formula, symmetry, method, remark, result
hexagonal ScTi6Mo, "P-6m2, #187", PBE, -, calculated band gap 0.00 eV
hexagonal In4SeS3, "P-6m2, #187", optB88-vdW, doubtful: it includes the strain energy of another functional's geometry, energy relative to the P3m1 order 0.075 meV/atom
tetragonal CdHgTe2, "P-4m2, #115", r²SCAN, -, lowest optical phonon at the zone centre (negative if imaginary) 23.04 cm⁻¹
trigonal MgZnO2, "P3m1, #156", LDA, -, volume 11.5 Å³ per atom